## K₂Na₂CuPdS₄ in Cm
PET-OMAD-S (machine-learned potential) results
average volume per atom: 21.7 Å^3/atom